Computed values

compound	symmetry	system	method	remark	result
alpha-aluminum(III) oxide	R-3c	complex formed by a carbon dopant on an aluminum site and an yttrium dopant on an aluminum site (C_Al–Y_Al), charge -1, C1 symmetry, local vibrational mode: the highest of 2 found about its light atoms	r2SCAN meta-GGA	the structure may be metastable in r2SCAN	share of the mode's kinetic energy (on the defect's C) 0.72; share of the mode's kinetic energy (on an O 1.46 Å from the defect's C) 0.12; share of the mode's kinetic energy (on an O 1.49 Å from the defect's C) 0.06; share of the mode's kinetic energy (on an O 1.52 Å from the defect's C) 0.04; angle of the motion from the c axis (for the defect's C) 19 degrees
bare GaN(10-10)	-	Si atom (in C6H16NSi; bonded to 2 H and N, and to N of the surface) of reacted SiH3(NiPr2) (split into C6H16NSi (on Ga and N) and H (on Ga)), coverage 1.01 per nm²	PBEsol ΔSCF on r²SCAN+rVV10 geometries	its lab check passed, but had no case like this; other products may be lower	core-level Si 2p3/2 binding energy (from the vacuum level of the adsorbate-free surface, calibrated to one measured line) 106.25 eV
a single Ta adatom on Mo(211)	-	-	transition-state theory on r²SCAN+rVV10	this method missed its lab check on barriers; the program warned about an electronic state; the slab's magnetism may be an artefact; the prefactor is assumed, and may be tenfold off	rate per path of exchange with a surface atom (25 °C) 5.4e-11 s⁻¹; rate per path of exchange with a surface atom (100 °C) 1.8e-06 s⁻¹; rate per path of exchange with a surface atom (250 °C) 0.27 s⁻¹; rate per path of exchange with a surface atom (400 °C) 200 s⁻¹
aqueous oxidation of the Si-Si bond of SiH3-SiH3 (a cluster model of silicon) by H2O2 with HCl	-	3 further explicit waters, etchant at 1 mol/L, its parts already together, multistep oxidation	ωB97M-V/C-PCM//B3LYP-D4	this method missed its lab check	Gibbs energy of the reactant complex relative to the separated reactants (25 °C) 38.9 kJ/mol; Gibbs energy of the intermediate relative to the separated reactants (adduct, 25 °C) 143.8 kJ/mol; Gibbs energy of the product complex relative to the separated reactants (25 °C) -484.5 kJ/mol
C(100)-(2×1) diamond surface bearing two F per surface dimer, one on each atom	-	etch step (*C)2(*CF)CF + HF(g) → (*C)(*CF)CF2 + *CH (HF breaking the C-C back bond), 1.01 nm² cell	transition-state theory on HSE06-D3(BJ)//r²SCAN+rVV10	r2SCAN+rVV10 missed its lab check on barriers	log10 of the rate of crossing the barrier in s⁻¹ (from the gas at 1 Torr, per free site, 25 °C) -118.9; log10 of the rate of crossing the barrier in s⁻¹ (from the gas at 1 Torr, per free site, 250 °C) -66.8; log10 of the rate of crossing the barrier in s⁻¹ (from the gas at 1 Torr, per free site, 600 °C) -39.1
Hf(NMe2)4 adsorbed on GaAs(100)-(2×2), ending in As dimers with one H each	-	coverage 0.78 per nm², intact	rev-vdW-DF2//r²SCAN+rVV10	not checked against measurements	adsorption energy (negative if bound) -0.73 eV
bixbyite diindium trioxide	-	complex formed by a magnesium dopant on an indium site and a nitrogen dopant on an oxygen site (Mg_In–N_O), charge +2, C1 symmetry, local vibrational mode: the 2nd highest of 2, in a phonon gap	RPBE at r²SCAN's lattice	its lab check passed, but had no case like this; may lie within the host's longitudinal optical band	harmonic wavenumber 271 cm-1
monoclinic hafnium(IV) oxide	P2_1/c	complex formed by a niobium dopant on a hafnium site and a missing oxygen atom (Nb_Hf–v_O), charge -1, spin 1, on the O site with 4 Hf at a mean 2.20 Å, about C1 symmetry, nucleus: O with 3 Hf at 2.14 to 2.17 Å and 1 Nb at 2.24 Å, 2.24 Å from the atom with the most spin	DD-PBE0 on HSE06 geometries	-	isotropic ¹⁷O hyperfine coupling a 0.87 MHz; axial ¹⁷O hyperfine coupling b (A∥ = a + 2b) 1.87 MHz; net spin on the atom (in its Voronoi cell) 0.065 electrons